DFT results

(100)-oriented t-ZrO2 (P42/nmc) between two platinum (110) electrodes shorted together, 8 cation planes, film clamped to the polar phase's lattice, pseudocubic indices, fourfold axis in-plane along the polar phase's long axis, fcc Pt strained to the film, abrupt single-domain model / r²SCAN+rVV10 (remark: not checked against measurements; the electrode is strained by up to 5.3%; an electrode reconstructed) / P⊥ (E = 0, mid-film structure, vs. cubic fluorite) 0.6 μC/cm2 / D (mid-film) 0.4 μC/cm2 / mid-film ε⊥ (vs. bulk clamped to the film's in-plane lattice) 0.1 %
short-circuited Pt(111)/Hf0.5Zr0.5O2(111)/Pt(111) capacitor with the film in the ferroelectric Pca2_1 phase, 6 cation planes thick, ordered alloy, fcc Pt strained to fit the film, abrupt single-domain model, polarization counted from cubic fluorite, with 1 O added for each outermost cation at its top interface, polarized toward the top interface / r²SCAN+rVV10 (remark: not checked against measurements; an electrode reconstructed) / P⊥ (E = 0, mid-film structure, vs. cubic fluorite) 39.8 μC/cm2 / D (mid-film) 42.2 μC/cm2 / mid-film ε⊥ (vs. bulk clamped to the film's in-plane lattice) -0.1 %
shorted capacitor of tetragonal (P4mm) BaTiO3 (001) between Ru(0001) electrodes, 11 cation planes thick, ending in BaO, hcp Ru strained to fit the film, single domain / r²SCAN+rVV10 (remark: not checked against measurements; an interface reacted) / zero-field out-of-plane polarisation of the structure at the centre of the film 35.8 μC/cm2 / D (mid-film) 36.2 μC/cm2 / mid-film ε⊥ (vs. bulk clamped to the film's in-plane lattice) 0.3 %
ferroelectric o-phase (Pca21) HfO2 (001) layer between two grounded W (110) contacts, 8 cation planes thick, bcc W strained to fit the film, abrupt single-domain model, polarization counted from cubic fluorite, with 1/2 O added and 1/2 H added for each outermost cation at its top interface, polarized away from the top interface / r²SCAN+rVV10 (remark: not checked against measurements) / P⊥ (E = 0, mid-film structure, vs. cubic fluorite) 56.9 μC/cm2 / D (mid-film) 57.6 μC/cm2 / mid-film ε⊥ (vs. bulk clamped to the film's in-plane lattice) -0.2 % / mean cation–anion relative polar displacement along the plane normal in the bulk 0.29 Å
short-circuited Pd(001)/wurtzite Al0.67Sc0.33N(0001)/Pd(001) capacitor, 8 cation monolayers, chemically ordered with zigzag rows of the minor cation, single-domain state, abrupt contacts to fcc Pd strained onto the film / r²SCAN+rVV10 (remark: not checked against measurements; the electrode is strained by up to 6.7%; an electrode reconstructed) / polarisation perpendicular to the film for its central atomic structure at E = 0, relative to the h-BN-like layered phase 102.2 μC/cm2 / D (mid-film) 100.6 μC/cm2 / mid-film ε⊥ (vs. bulk clamped to the film's in-plane lattice) -0.3 %
short-circuited RuO2(100)/Hf0.5Zr0.5O2(001)/RuO2(100) capacitor with a polar Pca2_1 film and O-terminated electrodes, 8 cation planes thick, ordered alloy, rutile RuO2 strained to fit the film, abrupt single-domain model, polarization counted from cubic fluorite, with 1/2 O removed and 1/2 N added for each outermost cation at its top interface, polarized away from the top interface / r²SCAN+rVV10 (remark: not checked against measurements; an electrode reconstructed) / P⊥ (E = 0, mid-film structure, vs. cubic fluorite) 44.0 μC/cm2 / mid-film ε⊥ (vs. bulk clamped to the film's in-plane lattice) 0.3 %
capacitor at V = 0 (film: wurtzite Zn0.67Mg0.33O (0001), both electrodes: HfN (111) with Hf termination), single-domain film of 8 cation layers, zigzag-chain ordering of the minority cation, NaCl-type HfN coherently strained to the film / r²SCAN+rVV10 (remark: not checked against measurements; an interface reacted; carriers spilled into the film in r2SCAN+rVV10, so barriers and fields reflect a pinned band edge, not the interface) / polarisation perpendicular to the film for its central atomic structure at E = 0, relative to the h-BN-like layered phase 79.4 μC/cm2 / D (mid-film) 77.5 μC/cm2
ferroelectric o-phase (Pca21) ZrO2 (111) layer between two grounded Ru (0001) contacts, 6 cation planes thick, hcp Ru strained to fit the film, abrupt single-domain model, polarization counted from cubic fluorite, with 1 O added for each outermost cation at its top interface, polarized toward the top interface / r²SCAN+rVV10 (remark: not checked against measurements) / P⊥ (E = 0, mid-film structure, vs. cubic fluorite) 37.2 μC/cm2 / D (mid-film) 39.0 μC/cm2 / mid-film ε⊥ (vs. bulk clamped to the film's in-plane lattice) 0.1 % / mean cation–anion relative polar displacement along the plane normal in the bulk 0.17 Å
capacitor at V = 0 (film: wurtzite Ga0.67Sc0.33N (0001), both electrodes: TaC (111) with C termination), thickness = 8 cation planes, lower-concentration cation in ordered zigzag chains, misfit strain applied to the rock-salt TaC electrodes, abrupt interfaces and a single domain assumed / r²SCAN+rVV10 (remark: not checked against measurements) / polarisation perpendicular to the film for its central atomic structure at E = 0, relative to the h-BN-like layered phase 116.3 μC/cm2 / D (mid-film) 117.3 μC/cm2 / mid-film ε⊥ (vs. bulk clamped to the film's in-plane lattice) 0.1 % / mean cation–anion relative polar displacement along the plane normal in the bulk 0.58 Å
a shorted capacitor of wurtzite Al0.67Sc0.33N (0001) between Pt(111) electrodes, 8 cation planes thick, ordered alloy with zigzag chains of the rarer cation, fcc Pt strained to fit the film, abrupt single-domain model, with Al in place of the metal of the electrode's first plane at its top interface, polarized toward the top interface / r²SCAN+rVV10 (remark: not checked against measurements; an electrode reconstructed) / polarisation perpendicular to the film for its central atomic structure at E = 0, relative to the h-BN-like layered phase 103.9 μC/cm2 / D (mid-film) 102.7 μC/cm2 / mid-film ε⊥ (vs. bulk clamped to the film's in-plane lattice) -0.2 %
a shorted capacitor of polar (Pca21) Hf0.5Zr0.5O2 (001) between TaC(001) electrodes, 8 cation planes thick, ordered alloy, rock-salt TaC strained to fit the film, abrupt single-domain model, polarization counted from cubic fluorite / r²SCAN+rVV10 (remark: not checked against measurements; the electrode is strained by up to 5.3%) / P⊥ (E = 0, mid-film structure, vs. cubic fluorite) 40.4 μC/cm2 / D (mid-film) 36.5 μC/cm2 / mid-film ε⊥ (vs. bulk clamped to the film's in-plane lattice) 0.4 %
wurtzite-structured Al0.67Sc0.33N(0001) thin film with ruthenium (0001) top and bottom electrodes shorted together, 8 cation planes thick, ordered alloy with zigzag chains of the rarer cation, hcp Ru strained to fit the film, abrupt single-domain model, with 1/3 N added for each outermost cation at its top interface, polarized toward the top interface / r²SCAN+rVV10 (remark: not checked against measurements) / polarisation perpendicular to the film for its central atomic structure at E = 0, relative to the h-BN-like layered phase 108.5 μC/cm2 / D (mid-film) 109.9 μC/cm2 / mid-film ε⊥ (vs. bulk clamped to the film's in-plane lattice) 0.4 % / mean cation–anion relative polar displacement along the plane normal in the bulk 0.50 Å
short-circuited stack of SrO-terminated SrRuO3(001) bottom electrode, tetragonal P4mm PbTiO3 (001) film and Au(001) top electrode, 17 cation planes, TiO2-terminated, cubic perovskite SrRuO3 and fcc Au electrodes strained to the film, abrupt single-domain model, P down after spontaneous switching from P up / r²SCAN+rVV10 (remark: not checked against measurements; the top electrode is strained by up to 5.7%; carriers spilled into the film in r2SCAN+rVV10, so barriers and fields reflect a pinned band edge, not the interface) / zero-field out-of-plane polarisation of the structure at the centre of the film 63.5 μC/cm2